First-principles data

TiSi₂ (Fddd, #70), free-standing (001) nanofilm (thickness 1.7 nm), slab of 8 atomic planes, indexed with a shortest and c longest
functional: PBEsol on rescaled r2SCAN geometries
remark: not checked against measurements
per-atom excess energy E_exc vs. bulk (0 K): 0.217 eV per atom
effective surface energy γ_eff at 0 K (excess energy per nominal area): 2.14 J m-2

gaseous WOCl4(NCMe), name: (acetonitrile)tetrachlorooxotungsten
functional: ωB97M-V without VV10//ωB97X-D3(BJ)
net dipole moment: 7.80 D

Au vacancy on Al/Au-terminated fluorite AuAl2(110), ideal bulk-truncated surface
functional: r2SCAN
remark: not checked against measurements; its lowest form is Al vacancy plus Al on Au's site; a lower path may exist; may depend on the cell's size; this ideal face wouldn't be stable in equilibrium
hTST prefactor for jumps in the [1̄10] direction: 6.7 THz
TS imaginary frequency, magnitude, [1̄10] direction: 2.1 THz

CCH₂CHC* + O* → CCHCHC* + OH* step on the (0001) surface of Ru
functional: optB88-vdW//rev-vdW-DF2
remark: the same calculation in rev-vdW-DF2 missed its lab check
transition-state energy relative to the separately adsorbed reactants: 1.66 eV

fluorine substituting for oxygen in amorphous indium gallium zinc oxide (In:Ga:Zn = 2:2:1), oxygen position formerly bound to one gallium (1.79 Å) and two indium atoms (2.10, 2.12 Å)
functional: HSE06
remark: a learned potential made the glass; not checked against measurements; one site in one model
(+/-) CTL below the CBM: -0.62 eV

Ru₂₀Si₈₀ as a non-crystalline solid, structure obtained by quenching the liquid
functional: PBEsol
remark: not fully relaxed; a learned potential made the glass
ρ: 4.61 g cm⁻³

the gas-phase dissociative electron attachment e⁻ + AlHCl2 → AlHCl + Cl⁻
functional: CCSD(T)//ωB97X-D3(BJ)
remark: not checked against measurements
minimum energy thermochemically required for the reaction at 0 K: 1.54 eV

gas-phase ion-pair formation e⁻ + PCl2(NHtBu) → PCl2⁻ + NHtBu⁺ (rearranged) + e⁻
functional: ωB97M-V//ωB97X-D3(BJ)
remark: not checked against measurements
minimum energy thermochemically required for the reaction at 0 K: 6.64 eV

4H-SiC(0001), with one H on each top Si atom, reaction Si-H* + HfCl4 → Si-HfCl3* + HCl (ligand exchange on a hydrogen-ended surface), 0.98 nm² supercell
functional: r2SCAN+rVV10
remark: on the hexagonally stacked one of this polytype's two terraces
Bader partial charge of the reacting silicon atom at the transition state: 1.73 e
Bader partial charge of the reacting hydrogen atom at the transition state: 0.24 e
Bader partial charge of the reacting hafnium atom at the transition state: 2.27 e
Bader partial charge of the reacting chlorine atom at the transition state: -0.36 e

amorphous Si3N4 with 4.3 NH2 and 4.3 NH per nm², reaction [C2H3O2]* + Mo(MeCp)(CO)2(NO) → [C2H3O2]Mo(MeCp)(CO)(NO)* + CO (Mo(MeCp)(CO)2(NO) = dicarbonyl(methylcyclopentadienyl)(nitrosyl)molybdenum) at a full inhibitor layer of acetic acid (bound by AcOH + NH2* → C2H3O2* + NH3; 4.3 per nm²), less one molecule per cell,, 1.16 nm² cell, gas at 10 Pa
functional: transition-state theory on rev-vdW-DF2//r2SCAN+rVV10
remark: not checked against measurements; its edge-sharing tetrahedra may be unusually reactive; one patch of a glass that a learned potential made; the slab has a lower form; with estimated vibrations
activation energy for reaction out of the adsorbed state from the Arrhenius equation at 250 °C: 1.62 eV
log k (base 10, k in s⁻¹) for the surface reaction from the adsorbed state at 250 °C: -2.6
log10(k_rev/s⁻¹) at 250 °C: 8.4
Ea for desorption of the gaseous product (Arrhenius, 250 °C): 0.18 eV
log10[k_des(product) (s⁻¹)] at 250 °C: 12.1
log10 of the reaction probability per impingement at T = 250 °C: -14.6

GaInZnO₄ (R3m, #160), Cr_Zn defect, ordered structure, charge state +2, 2 unpaired electrons, free-carrier scattering neglected, defect concentration 1 × 10²⁰ cm⁻³
functional: HSE06 (partly with r2SCAN force constants) + T-matrix and Boltzmann transport
remark: the same calculation in r2SCAN missed its lab check on dopants that give free carriers; leaves out scattering by the defect's spin or reorientation; the real, disordered material conducts heat much less well
mean inverse phonon lifetime at 0.5 THz from the defect mass difference alone: 0.00020 ns⁻¹
mean inverse phonon lifetime at 1 THz from the defect mass difference alone: 0.0034 ns⁻¹
mean inverse phonon lifetime at 1.5 THz from the defect mass difference alone: 0.018 ns⁻¹
mean inverse phonon lifetime at 2 THz from the defect mass difference alone: 0.070 ns⁻¹
mean inverse phonon lifetime at 3 THz from the defect mass difference alone: 0.92 ns⁻¹
mean inverse phonon lifetime at 4 THz from the defect mass difference alone: 3.8 ns⁻¹

an isolated pair of neutral Fe and Se atoms, lowest electronic state found, classical scattering by the repulsive part of the potential, by centre-of-mass energy
functional: scalar-relativistic PBE0
remark: not checked against measurements
transport cross section at 100 eV: 3.69 Å²
transport cross section at 300 eV: 2.32 Å²
transport cross section at 1000 eV: 1.24 Å²
transport cross section at 3000 eV: 0.620 Å²

W (Im3̄m, #229), vacancy-mediated silicon diffusion, on the W sublattice, in a pair with one W vacancy
functional: RPBE on r2SCAN geometries
remark: the same calculation in r2SCAN missed its lab check on differences between solutes
activation energy of diffusion with equilibrium vacancies: 4.69 eV
Ea for diffusion at constant cv: 1.45 eV

gas-phase reaction SiI3CH2CHCH2 → CH2CHCH2I + SiI2
functional: r2SCAN+rVV10//PBE0-D3(BJ)
remark: not checked against measurements
molar reaction enthalpy at 298 K: 269.4 kJ mol⁻¹

gaseous Ir(EtCp)(CO), name: carbonyl(ethylcyclopentadienyl)iridium
functional: binary-encounter-Bethe (BEB) theory on Hartree-Fock orbitals with an ωB97M-V threshold
remark: not checked against measurements; Hartree-Fock's electronic state may differ from DFT's; a ground state's spin is unsure
total ionization cross section at an incident electron energy of 50 eV: 22.2 Å²
total ionization cross section at an incident electron energy of 70 eV: 23.7 Å²
total ionization cross section at an incident electron energy of 100 eV: 23.3 Å²
total ionization cross section at an incident electron energy of 200 eV: 18.8 Å²
total ionization cross section at an incident electron energy of 500 eV: 11.2 Å²
total ionization cross section at an incident electron energy of 1000 eV: 6.82 Å²

gaseous [GaI3]2, name: gallium triiodide dimer
functional: r2SCAN-D4//ωB97X-D3(BJ)
remark: not checked against measurements
IP_ad (cation rearranges during geometry optimization): 8.31 eV
adiabatic EA with rearrangement of the anion: 2.86 eV